Calculations on the intermediate in the aqueous cleavage of the Si-N bond of Si(NHSiH3)(OH)2-NHSiH3 (a cluster model of silicon nitride) by HF2⁻ (3 further explicit waters, etchant at 1 mol/L, associative path; at this point: adduct) with B3LYP-D4/C-PCM yield a length of the Si–N bond to the leaving group of 2.044 Å, a new Si–F bond length of 1.710 Å and an angle θ between the newly formed bond and the bond to the leaving group (LG) of 177 °.